Calculated properties

compound & symmetry & theory & ρλ product along the least favorable axis [×10⁻¹⁶ Ω m²] \\
\hline
tetragonal strontium iridium zinc germanide (Sr2IrZn3Ge4) & P-4m2 & DFT (r2SCAN) & 28.4 \\